Ca$_{3}$SeO$_{6}$ (space group R$\bar{3}$, #148) / PBEsol / incompressibility 120 GPa
ordered Sn$_{0.375}$Ge$_{0.25}$Si$_{0.375}$ (space group P3m1, #156) / GFN1-xTB (tight binding) / incompressibility 60 GPa
ScRh2Si2 (space group I4/mmm) / vdW-DF2 / incompressibility 136 GPa
Pd$_{2}$Cd$_{5}$Ag (space group Cmmm, #65) / LDA / incompressibility 126 GPa